Computed values

Na2MnNpCl8 (space group P2/m) by r2SCAN+U → site moments (Mn) 4.41 μB, site moments (Np) 2.88 μB
Y2Fe3Si5 (space group P4/mnc) by DFT (r2SCAN) → states at the Fermi level 0.26 per eV per atom